Calculated properties

Ta8Ru in I4/mmm, (110) surface, 13.8 Å film
functional: DFT-PBEsol
near-Fermi-level density of states (DOS, window half-width ≈ 0.2 eV): 1.028 states/eV per atom

rhombohedral Hf2ZrNbN4 in No. 166, (11-20)-oriented surface, 4.7 Å film
functional: r²SCAN+D3(BJ)
near-Fermi-level density of states (DOS, window half-width ≈ 0.2 eV): 0.614 states/eV per atom

tetragonal ScPd4As2 in No. 136, (001)-oriented surface, 10.0 Å film
functional: DFT (LDA)
near-Fermi-level density of states (DOS, window half-width ≈ 0.2 eV): 0.558 states/eV per atom

tetragonal Sc3Ni2Ga in No. 123, (101)-oriented surface, 12.0 Å film
functional: OFR2
near-Fermi-level density of states (DOS, window half-width ≈ 0.2 eV): 0.622 states/eV per atom

hexagonal ordered MnAs0.5Sb0.5 in No. 187, (11-20)-oriented surface, 3.7 Å film
functional: DFT-HSE06
near-Fermi-level density of states (DOS, window half-width ≈ 0.2 eV): 0.285 states/eV per atom
maximum spin magnetic moment on a single atom: 4.265 μB

tetragonal Y4Ag in No. 139
functional: DFT-PBEsol
near-Fermi-level density of states (DOS, window half-width ≈ 0.2 eV): 1.425 states/eV per atom
G_Hill: 27.03 GPa
Young's modulus E in the Hill approximation: 68.32 GPa
elastic tensor component C11: 86.11 GPa
elastic tensor component C12: 21.60 GPa
elastic tensor component C13: 38.03 GPa

monoclinic PdTe5 in No. 10
functional: r²SCAN+SOC
near-Fermi-level density of states (DOS, window half-width ≈ 0.2 eV): 0.386 states/eV per atom

tetragonal MoCuAl4 in No. 123, (101)-oriented surface, 16.9 Å film
functional: DFT (LDA)
near-Fermi-level density of states (DOS, window half-width ≈ 0.2 eV): 0.593 states/eV per atom

tetragonal Ti2VSn in No. 123, (110)-oriented surface, 11.7 Å film
functional: mBEEF
near-Fermi-level density of states (DOS, window half-width ≈ 0.2 eV): 1.064 states/eV per atom

trigonal Rh2In2Sn in No. 164, (10-10)-oriented surface, 7.7 Å film
functional: DFT-HSE06
near-Fermi-level density of states (DOS, window half-width ≈ 0.2 eV): 0.399 states/eV per atom

monoclinic MgIn2 in No. 8, (010)-oriented surface, 5.0 Å film
functional: HSEsol
remark: doubtful
near-Fermi-level density of states (DOS, window half-width ≈ 0.2 eV): 0.285 states/eV per atom

tetragonal Hf2CrN3 in No. 139, (001)-oriented surface, 6.6 Å film
functional: DFT-PBEsol
near-Fermi-level density of states (DOS, window half-width ≈ 0.2 eV): 0.349 states/eV per atom
spin polarisation of the electronic states near the Fermi level: 13.44 %
maximum spin magnetic moment on a single atom: 2.376 μB

monoclinic GeSeTe in No. 12, 2D form, 2 layers
functional: rVV10
near-Fermi-level density of states (DOS, window half-width ≈ 0.2 eV): 0.412 states/eV per atom

orthorhombic BaIrIn2 in No. 63, (110)-oriented surface, 8.2 Å film
functional: DFT (LDA)
near-Fermi-level density of states (DOS, window half-width ≈ 0.2 eV): 0.792 states/eV per atom

monoclinic Cr2Ta2C3 in No. 12
functional: DFT-PBEsol
near-Fermi-level density of states (DOS, window half-width ≈ 0.2 eV): 0.476 states/eV per atom
G_Hill: 172.9 GPa
Young's modulus E in the Hill approximation: 427.2 GPa
Voigt-Reuss-Hill Poisson ratio ν_VRH: 0.235
longitudinal acoustic velocity (polycrystalline average): 6.684 km/s
isotropic aggregate VS: 3.933 km/s

tetragonal Ir4RhAl5 in No. 123
functional: DFT (LDA)
near-Fermi-level density of states (DOS, window half-width ≈ 0.2 eV): 0.252 states/eV per atom

hexagonal Ca2RhZn3 in No. 194, (10-10)-oriented surface, 13.8 Å film
functional: DFT-r2SCAN
near-Fermi-level density of states (DOS, window half-width ≈ 0.2 eV): 0.537 states/eV per atom

tetragonal CaY2O2 in No. 139, (100)-oriented surface, 9.7 Å film
functional: r²SCAN+D3(BJ)
remark: doubtful
near-Fermi-level density of states (DOS, window half-width ≈ 0.2 eV): 0.592 states/eV per atom

monoclinic Pd2NiTe6 in No. 12, (010)-oriented surface, 6.0 Å film
functional: DFT-PBEsol
near-Fermi-level density of states (DOS, window half-width ≈ 0.2 eV): 0.471 states/eV per atom

La2Cu2GeSn in P-6m2
functional: DFT-r2SCAN
remark: doubtful
near-Fermi-level density of states (DOS, window half-width ≈ 0.2 eV): 0.374 states/eV per atom

Hf5In in P-62m
functional: DFT (LDA)
near-Fermi-level density of states (DOS, window half-width ≈ 0.2 eV): 0.744 states/eV per atom

Lu3Ru2Ge3 in Cmcm, (110) surface, 7.8 Å film
functional: r²SCAN+SOC
near-Fermi-level density of states (DOS, window half-width ≈ 0.2 eV): 0.576 states/eV per atom

orthorhombic Fe5Pt4Ni in No. 47
functional: DFT-HSE06
near-Fermi-level density of states (DOS, window half-width ≈ 0.2 eV): 0.403 states/eV per atom
spin polarisation of the electronic states near the Fermi level: -53.00 %
maximum spin magnetic moment on a single atom: 3.468 μB

Rh3Ni4, (001) thin film, about 12 Å thick ({100} on the underlying cubic axes), with Ir for the outermost Rh
functional: DFT (LDA)
near-Fermi-level density of states (DOS, window half-width ≈ 0.2 eV): 1.901 states/eV per atom
spin polarisation of the electronic states near the Fermi level: -14.72 %
maximum spin magnetic moment on a single atom: 0.472 μB

TiWGe4 in F222
functional: BEEF-vdW
near-Fermi-level density of states (DOS, window half-width ≈ 0.2 eV): 0.409 states/eV per atom

trigonal Mg2Pd3Sn in No. 164, (10-10)-oriented surface, 3.9 Å film
functional: DFT-PBEsol
remark: doubtful
near-Fermi-level density of states (DOS, window half-width ≈ 0.2 eV): 0.340 states/eV per atom

tetragonal ScAsTe in No. 129, (100)-oriented surface, 5.8 Å film
functional: DFT-PBEsol
near-Fermi-level density of states (DOS, window half-width ≈ 0.2 eV): 0.636 states/eV per atom

hexagonal Ir3Rh in No. 194, (0001)-oriented surface, 4.4 Å film
functional: r²SCAN+rVV10
near-Fermi-level density of states (DOS, window half-width ≈ 0.2 eV): 1.413 states/eV per atom

rhombohedral Sr2FeAuO6 in No. 148, (11-20)-oriented surface, 11.2 Å film
functional: DFT-PBEsol
remark: not the ground state
near-Fermi-level density of states (DOS, window half-width ≈ 0.2 eV): 0.227 states/eV per atom
spin polarisation of the electronic states near the Fermi level: -17.54 %
maximum spin magnetic moment on a single atom: 2.452 μB

tetragonal SrIr2In2 in No. 139, (100)-oriented surface, 9.0 Å film
functional: r²SCAN+SOC
remark: doubtful
near-Fermi-level density of states (DOS, window half-width ≈ 0.2 eV): 0.499 states/eV per atom

tetragonal Pd4Au3Sn in No. 139, (100)-oriented surface, 8.4 Å film
functional: HSE12s
remark: doubtful
near-Fermi-level density of states (DOS, window half-width ≈ 0.2 eV): 0.302 states/eV per atom

tetragonal WFeIr2 in No. 139
functional: DFT-PBEsol
near-Fermi-level density of states (DOS, window half-width ≈ 0.2 eV): 0.734 states/eV per atom
Fermi-surface average of vF: 4.270 10⁵ m/s
spin polarisation of the electronic states near the Fermi level: 3.46 %
maximum spin magnetic moment on a single atom: 2.169 μB